Simulation summary

Mg8Zn7GeSi16As32 in I-4 by HSEsol → calculated band gap including spin-orbit coupling 0.39 eV, volumetric mass density 4.17 g/cc, E_hull (compound itself excluded from the hull) 38 meV atom⁻¹